Simulation summary

crystal; space group; system; method; remark; Voronoi atomic spin population ρ [electrons]
beta-silicon carbide; -; N–vacancy complex (NC–VSi), 3C polytype, charge -1, spin 1, about C3v symmetry, nucleus: Si with 4 C at 1.82 to 1.91 Å, 1.82 Å from the atom with the most spin, mean of 3 alike; DD-PBE0 on HSE06 geometries; -; 0.004
hafnium oxide; Pca2₁; Al–F complex (AlHf–FO), charge -1, spin 1/2, on the O site with 3 Hf at a mean 2.10 Å, about C1 symmetry, nucleus: Hf with 7 O at 2.05 to 2.28 Å, 3.24 Å from the atom with the most spin; r²SCAN on HSE06 geometries; "this charge is never the stable one; the electron may be partly the host's own"; 0.212